Simulation summary

Calculations on SnSi7 (R3) (on the lattice of GeSi7) with vdW-DF-cx yield a D(E) averaged from about 0.2 eV below to about 0.2 eV above EF of 0.106 states/eV per atom.
With HSE12s, we obtain for magnesium yttrium rhodium silicide (Mg3Y3RhSi2) (P-62m, no. 189) a D(E) averaged from about 0.2 eV below to about 0.2 eV above EF of 0.411 states/eV per atom.
With rMGGAC, we obtain for KNa2Au3SbP (R3m, no. 160) a theoretical E_gap of 0.7 eV.
Calculations on scandium yttrium nitride (Sc5YN6) (P2/m, no. 10) with LDA yield a volume of 11 Å³ per atom.
Calculations on the Sc-Rh-Ni-Zn compound ScRhNiZn (F-43m, no. 216) with PBEsol yield an elastic stiffness c44 of 77.42 GPa and a Hill-averaged Poisson ratio of 0.390.
With evGW@r²SCAN, we obtain for lithium mercury bismuth fluoride (LiHgBiF6) (P3, no. 143) a theoretical smallest valence-to-conduction band gap at the same k-point of 7.256 eV.
With r²SCAN0, we obtain for GeSi3 (Cmcm, no. 63) ((001) in-plane biaxial strain of -2.25%, no out-of-plane cell relaxation) a theoretical smallest valence-to-conduction band gap at the same k-point of 1.665 eV.
With PBEsol, we obtain for cesium rubidium iridium oxide (Cs2RbIrO6) (Fm-3m, no. 225) a shear modulus (VRH average) of 14.85 GPa, a modulus of elasticity (Hill average) of 39.44 GPa, an elastic stiffness c11 of 84.96 GPa, an elastic stiffness c12 of 14.92 GPa and an elastic stiffness c44 of 7.63 GPa.
With r²SCAN+D3(BJ)-ATM, we obtain for potassium rhodium oxide (KRhO2) (P-3m1, no. 164) a static dielectric constant of 10.
Calculations on rubidium zirconium chloride (Rb2ZrCl6) (R-3, no. 148) (+3.6% biaxial strain parallel to (11-20)) with HSE06+D3(BJ) (remark: doubtful: the cells may differ in a second way, such as a distortion that only some of them made, so their differences needn't come from the stated change) yield a theoretical E_gap of 4.9 eV.
Calculations on the Hf-Zr compound Hf3Zr (Cmmm, no. 65) with r²SCAN+rVV10 yield a D(E) averaged from about 0.2 eV below to about 0.2 eV above EF of 1.387 states/eV per atom and an average Fermi velocity of 4.255 10⁵ m/s.
With HSE06, we obtain for CaHfF6 (Fm-3m) (remark: doubtful: two programs disagree under PBEsol) an average nearest-neighbor distance at the 6-coordinate Hf site of 1.991 Å.
With MACE-MPA-0 (machine-learned potential), we obtain for lithium cadmium indium selenide (LiCdInSe3) (Cm, no. 8) (-1.2% biaxial strain parallel to (001)) a volume of 28 Å³ per atom.
Calculations on calcium copper sulfide (Ca2CuS3) (Immm, no. 71) with r2SCAN yield a theoretical E_gap of 0.0 eV.
Calculations on the Ta-Nb-Bi compound TaNbBi2 (Pmm2, no. 25) ((010) in-plane biaxial strain of +2%, no out-of-plane cell relaxation) with r2SCAN yield an E_strained − E_unstrained of 13.23 meV/atom and a direction-averaged in-plane stress σip (positive for tension) of 4.372 GPa.
Calculations on indium aluminum gallium phosphide (InAlGaP3) (Cc, no. 9) with r2SCAN yield a static dielectric constant of 11.